RPBE at r²SCAN's lattice run on cubic Y2O3 in Ia-3, Ge on Y's site next to interstitial O, charge +1, C1 symmetry finished: oxygen–oxygen bond distance in the defect centre = 1.485 angstrom
HSE06 at r²SCAN's lattice run on polar orthorhombic HfO2 in Pca21, O-O pair (O_{i}–O_{i}), charge state 0, 3-fold coordinated O site, C1 symmetry finished: shortest O–O bond length at the defect = 1.422 angstrom, d(O–O), 2nd shortest at the defect = 1.425 angstrom
RPBE at r²SCAN's lattice run on alpha-Al2O3, Y-O pair (Y_{Al}–O_{i}), C1-symmetric defect with net charge +1 finished: oxygen–oxygen bond distance in the defect centre = 1.376 angstrom